Computed values

Ti₅Si₃ [#193], Nᵢ migration, ∥ [001], fastest axis
functional: RPBE + harmonic transition-state theory on rescaled r2SCAN geometries and vibrations
remark: not checked against measurements
log₁₀ D (D in m²/s) at 100 °C: -44.5
log₁₀ D (D in m²/s) at 400 °C: -27.5
log₁₀ D (D in m²/s) at 800 °C: -19.6
diffusion E_a (local Arrhenius slope, 400 °C): 2.83 eV
log10 of the diffusion pre-exponential factor D_0 (m²/s) at 400 °C: -6.3

Ru₂Al₃ [#139], Cᵢ migration, ∥ [001], fastest axis
functional: RPBE + harmonic transition-state theory on rescaled r2SCAN geometries and vibrations
remark: not checked against measurements
log₁₀ D (D in m²/s) at 100 °C: -28.2
log₁₀ D (D in m²/s) at 400 °C: -18.1
log₁₀ D (D in m²/s) at 800 °C: -13.4
diffusion E_a (local Arrhenius slope, 400 °C): 1.68 eV
log10 of the diffusion pre-exponential factor D_0 (m²/s) at 400 °C: -5.5

TiC [Fm-3m], He migration by the interstitial mechanism, at rest He takes a site of C and pushes that atom out
functional: RPBE + harmonic transition-state theory on rescaled r2SCAN geometries and vibrations
remark: not checked against measurements; most of the impurity would be trapped at vacancies, so a measured diffusivity would be lower; reaching this path from the most stable site may cost more
log₁₀ D (D in m²/s) at 100 °C: -28.2
log₁₀ D (D in m²/s) at 400 °C: -19.2
log₁₀ D (D in m²/s) at 800 °C: -15.1
diffusion E_a (local Arrhenius slope, 400 °C): 1.49 eV
log10 of the diffusion pre-exponential factor D_0 (m²/s) at 400 °C: -8.1

W₂C [#162], Nᵢ migration, N on the C site with that atom kicked out in the ground state, along the fastest diffusion direction, in the (001) plane
functional: r2SCAN+rVV10 + harmonic transition-state theory on rescaled r2SCAN geometries and vibrations
remark: not checked against measurements; the lowest interstitial has a host atom off its site, which may take a high barrier to reach; in the undisturbed crystal it would dissolve less, bind to vacancies more strongly and perhaps move faster; one saddle of the network is mostly a move of host atoms, with an assumed prefactor; most of the impurity would be trapped at vacancies, so a measured diffusivity would be lower; reaching this path from the most stable site may cost more
log₁₀ D (D in m²/s) at 100 °C: -21.0
log₁₀ D (D in m²/s) at 400 °C: -14.9
log₁₀ D (D in m²/s) at 800 °C: -12.1
diffusion E_a (local Arrhenius slope, 400 °C): 1.00 eV
log10 of the diffusion pre-exponential factor D_0 (m²/s) at 400 °C: -7.4

TaSi₂ [#180], Nᵢ migration, transport along [001], the axis of lowest mobility
functional: r2SCAN+rVV10 + harmonic transition-state theory on rescaled r2SCAN geometries and vibrations
remark: not checked against measurements; a lower path may have been missed
log₁₀ D (D in m²/s) at 100 °C: -21.6
log₁₀ D (D in m²/s) at 400 °C: -14.6
log₁₀ D (D in m²/s) at 800 °C: -11.4
diffusion E_a (local Arrhenius slope, 400 °C): 1.17 eV
log10 of the diffusion pre-exponential factor D_0 (m²/s) at 400 °C: -5.9

Mo2C [Pbcn], S migration by the interstitial mechanism, at rest S takes a site of C and pushes that atom out, in the fastest direction, along [001]
functional: PBEsol + harmonic transition-state theory on rescaled r2SCAN geometries and vibrations
remark: not checked against measurements; the lowest interstitial has a host atom off its site, which may take a high barrier to reach; in the undisturbed crystal it would dissolve less, bind to vacancies more strongly and perhaps move faster; one saddle of the network is mostly a move of host atoms, with an assumed prefactor; most of the impurity would be trapped at vacancies, so a measured diffusivity would be lower; reaching this path from the most stable site may cost more
log₁₀ D (D in m²/s) at 100 °C: -23.9
log₁₀ D (D in m²/s) at 400 °C: -16.3
log₁₀ D (D in m²/s) at 800 °C: -12.8
diffusion E_a (local Arrhenius slope, 400 °C): 1.26 eV
log10 of the diffusion pre-exponential factor D_0 (m²/s) at 400 °C: -6.9

Ta2AlC [P63/mmc], F migration by the interstitial mechanism, in the slowest direction, along [001]
functional: RPBE + harmonic transition-state theory on rescaled r2SCAN geometries and vibrations
remark: not checked against measurements; one saddle of the network is mostly a move of host atoms, with an assumed prefactor
log₁₀ D (D in m²/s) at 100 °C: -110.6
log₁₀ D (D in m²/s) at 400 °C: -63.8
log₁₀ D (D in m²/s) at 800 °C: -42.1
diffusion E_a (local Arrhenius slope, 400 °C): 7.77 eV
log10 of the diffusion pre-exponential factor D_0 (m²/s) at 400 °C: -5.6

Os [#194], Fᵢ migration, in the (001) plane, where transport is slowest
functional: PBEsol + harmonic transition-state theory on rescaled r2SCAN geometries and vibrations
remark: not checked against measurements; most of the impurity would be trapped at vacancies, so a measured diffusivity would be lower; reaching this path from the most stable site may cost more
log₁₀ D (D in m²/s) at 100 °C: -23.5
log₁₀ D (D in m²/s) at 400 °C: -15.9
log₁₀ D (D in m²/s) at 800 °C: -12.3
diffusion E_a (local Arrhenius slope, 400 °C): 1.28 eV
log10 of the diffusion pre-exponential factor D_0 (m²/s) at 400 °C: -6.3

V2N [P-31m], O migration by the interstitial mechanism, in the slowest direction, along [001]
functional: RPBE + harmonic transition-state theory on rescaled r2SCAN geometries and vibrations
remark: not checked against measurements; one saddle of the network is mostly a move of host atoms, with an assumed prefactor
log₁₀ D (D in m²/s) at 100 °C: -39.4
log₁₀ D (D in m²/s) at 400 °C: -24.7
log₁₀ D (D in m²/s) at 800 °C: -17.9
diffusion E_a (local Arrhenius slope, 400 °C): 2.44 eV
log10 of the diffusion pre-exponential factor D_0 (m²/s) at 400 °C: -6.5

an extra O atom in amorphous Pd80Si20, mean over cells, no tunneling
functional: r2SCAN + harmonic transition-state theory
remark: not checked against measurements; for H in metallic glasses such barriers are mostly above the measured ones; a learned potential made the glass; may be off by several orders of magnitude
log₁₀(D/m² s⁻¹) at 25 °C: -31.1
log₁₀(D/m² s⁻¹) at 100 °C: -26.2
log₁₀(D/m² s⁻¹) at 400 °C: -17.6

WC [#187], Sᵢ migration, resting configuration: S substituting for C, displaced C atom pushed off its site, minimum-diffusivity direction [001]
functional: PBEsol + harmonic transition-state theory on rescaled r2SCAN geometries and vibrations
remark: not checked against measurements; the small cell strains the saddle, raising its energy; a lower path may have been missed; most of the impurity would be trapped at vacancies, so a measured diffusivity would be lower
log₁₀ D (D in m²/s) at 100 °C: -74.9
log₁₀ D (D in m²/s) at 400 °C: -44.7
log₁₀ D (D in m²/s) at 800 °C: -30.7
diffusion E_a (local Arrhenius slope, 400 °C): 5.02 eV
log10 of the diffusion pre-exponential factor D_0 (m²/s) at 400 °C: -7.1

TaN [#189], Cᵢ migration, stable site: C in place of N, N pushed out, slowest path inside the (001) plane
functional: r2SCAN+rVV10 + harmonic transition-state theory on rescaled r2SCAN geometries and vibrations
remark: not checked against measurements; the lowest interstitial has a host atom off its site, which may take a high barrier to reach; in the undisturbed crystal it would dissolve less, bind to vacancies much more strongly and perhaps move faster; one saddle of the network is mostly a move of host atoms, with an assumed prefactor; a lower path may have been missed; most of the impurity would be trapped at vacancies, so a measured diffusivity would be lower; reaching this path from the most stable site may cost more
log₁₀ D (D in m²/s) at 100 °C: -74.4
log₁₀ D (D in m²/s) at 400 °C: -44.0
log₁₀ D (D in m²/s) at 800 °C: -30.0
diffusion E_a (local Arrhenius slope, 400 °C): 5.04 eV
log10 of the diffusion pre-exponential factor D_0 (m²/s) at 400 °C: -6.3